ωB97M-V//ωB97X-D3(BJ) predicts that the gas-phase dissociative electron attachment e⁻ + Si(OH)(OtBu)3 → Si(OH)(OtBu)2 + OtBu⁻ (remark: not checked against measurements) has a thermodynamic threshold (T = 0 K) of 3.76 eV.
PBEsol (partly with r2SCAN force constants) + T-matrix and Boltzmann transport gives vanadium on the Ga site in zinc blende GaAs [F-43m] (charge state 0, 2 unpaired spins, defect concentration 1e20 cm⁻³) (remark: the same calculation in r2SCAN missed its lab check; leaves out scattering by the defect's spin or reorientation; from a small supercell, whose images affect the defect strongly) a κ_lat at 300 K with boundary scattering (L = 20 nm) of 5.49 W/m-K, a κ_lat at 300 K with boundary scattering (L = 100 nm) of 11.0 W/m-K and a κ_lat at 300 K with boundary scattering (L = 1000 nm) of 19.4 W/m-K.